Computed values

1. protonated Ge-containing GaPO4 with the ATS framework: PBE-D4 −ΔE_ads(NH3) 113 kJ mol⁻¹, −ΔE_ads(H2O) 61.2 kJ mol⁻¹, −ΔE_ads(PH3) 46.1 kJ mol⁻¹, PLD 5.8 Å